PBEsol predicts that YNiHgGe$_{2}$ in No. 119 (in the YNiHgSi$_{2}$ lattice) (remark: without LO-TO splitting) has a highest zone-center phonon frequency of 326 cm⁻¹.
PBEsol predicts that HfSe2 in I-42d has a lowest optical phonon at the zone centre (negative if imaginary) of 49.62 cm⁻¹, a mean electronic relative permittivity of 6.286, a long-wavelength refractive index (mean over directions) of 2.507 and a birefringence (extraordinary less ordinary index) of 0.093. In experiments on HfSe2 (P-3m1), the electronic permittivity is 8.05 (in the basal plane, infrared reflectivity) and the refractive index is 2.84 (at 589 nm, only one index listed).
optB88-vdW predicts that aluminum niobate in No. 216 has a lowest optical phonon at the zone centre (negative if imaginary) of -43.46 cm⁻¹.
r2SCAN gives ZrRh$_{2}$ in No. 227 a density of 10.02 g/cm³, a mean distance to the nearest neighbour of 2.740 Å, a lattice constant a of 7.329 Å and a mean distance from the Rh site to its 6 nearest neighbours of 2.591 Å.